Q: What does r2SCAN meta-GGA give for an O atom (bonded to 2 In, 1 Ga and 1 Zn at 1.97 to 2.21 Å) in amorphous In-Ga-Zn oxide (In:Ga:Zn = 10:1:1) (defect-free, quenched sample 2) (remark: such values missed their lab check; a learned potential made the glass)?
A: The quadrupole coupling C_Q of ¹⁷O is -3.12 MHz and the field-gradient asymmetry η is 0.81.

Task: estimate the LAK on r²SCAN geometries result for an O atom (bonded to 1 In and 2 Ga; 2.89 Å from the defect) at interstitial H (charge -1; as a hydroxyl; nearest metals Ga at 2.5 Å, Zn at 2.7 Å, In at 3.0 Å, In at 3.2 Å and Zn at 3.6 Å) in amorphous InGaZnO4 (a-InGaZnO4) (remark: such values missed their lab check; a learned potential made the glass; metals trap two of the electrons, and in HSE06 such forms are almost never as stable as charge +1; includes a lasting rearrangement of the glass).
Answer: quadrupole coupling C_Q of ¹⁷O 4.63 MHz

Q: What does r2SCAN meta-GGA give for an O atom (bonded to 3 In and 1 Ga at 1.82 to 2.57 Å) in non-crystalline In-Ga oxide of metal composition In:Ga = 2:1 (pristine, quenched model 1) (remark: such values missed their lab check; a learned potential made the glass)?
A: The quadrupole coupling C_Q of ¹⁷O is 4.42 MHz and the field-gradient asymmetry η is 0.48.

Q: What does r2SCAN meta-GGA give for an O atom (bonded to 4 In; 2.56 Å from the defect) at an O vacancy holding two H (charge +2; as one H on metal and a hydroxyl; the missing O was bonded to 4 In; nearest metals In at 2.1 Å, In at 2.5 Å, In at 2.8 Å, In at 2.9 Å and In at 3.5 Å) in amorphous In2O3 (a-In2O3) (remark: such values missed their lab check; a learned potential made the glass)?
A: The quadrupole coupling C_Q of ¹⁷O is 3.43 MHz and the field-gradient asymmetry η is 0.25.

Q: What does r2SCAN meta-GGA give for an O atom (bonded to 3 In and 1 Zn; 2.91 Å from the defect) at interstitial H (charge -1; as H on metal; nearest metals In at 1.8 Å, In at 2.1 Å, Zn at 2.3 Å, In at 3.2 Å and In at 3.3 Å) in a-InGaZnO (In:Ga:Zn = 5:1:3) (remark: such values missed their lab check; a learned potential made the glass; usually not the lowest form at this charge; includes a lasting rearrangement of the glass; the sign means little, as η is near 1)?
A: The quadrupole coupling C_Q of ¹⁷O is 1.40 MHz and the field-gradient asymmetry η is 0.99.

Q: What does HSE06 on r²SCAN geometries give for an O atom (bonded to 4 In at 2.11 to 2.60 Å) in non-crystalline In-Ga oxide of metal composition In:Ga = 3:1 (pristine, quenched model 2) (remark: such values missed their lab check; a learned potential made the glass)?
A: The quadrupole coupling C_Q of ¹⁷O is 2.78 MHz.

Task: estimate the r2SCAN meta-GGA result for an O atom (bonded to 3 In and 1 Zn; 3.18 Å from the defect) at an O vacancy (charge +2; the missing O was bonded to 3 In; nearest metals In at 2.2 Å, In at 2.2 Å, In at 2.8 Å, In at 3.3 Å and In at 3.6 Å) in amorphous In-Zn oxide (In:Zn = 2:1) (remark: such values missed their lab check; a learned potential made the glass; includes a lasting rearrangement of the glass).
Answer: quadrupole coupling C_Q of ¹⁷O -1.92 MHz and field-gradient asymmetry η 0.88

Task: estimate the r2SCAN meta-GGA result for an O atom (bonded to 1 In, 1 Ga and 1 Zn; 3.32 Å from the defect) at an O vacancy (charge 0; the missing O was bonded to 3 In and 1 Zn; nearest metals In at 1.9 Å, In at 2.2 Å, Zn at 2.3 Å, In at 2.3 Å and Zn at 3.2 Å) in amorphous In-Ga-Zn oxide (In:Ga:Zn = 4:2:3) (remark: such values missed their lab check; a learned potential made the glass; it may ionize in a larger cell).
Answer: quadrupole coupling C_Q of ¹⁷O 3.68 MHz and field-gradient asymmetry η 0.13